| Crystal | Space group | Functional | Result |
|---|---|---|---|
| Zr3Ti2Mn3 | R3m | r²SCAN | enthalpy of formation -0.1 eV/atom |
| Ni3Cu13 | Amm2 | r²SCAN | net magnetization 0.0 μB/atom |
| Mg5CdO6 | C2/m | HSE06 | calculated min. direct gap 5.01 eV |
| Th5Co9Si11 | I-4 | r²SCAN | enthalpy of formation -0.7 eV/atom |